Simulation summary

| compound | symmetry | method | remark | result |
|---|---|---|---|---|
| LaLuBi | I4/mmm | r2SCAN+rVV10 | the magnetic order is undecided | magnetic moment 0.0 μ_B/atom |
| ThOF2 | P21/m | DFT-r2SCAN | - | volume per atom 16 Å³/atom |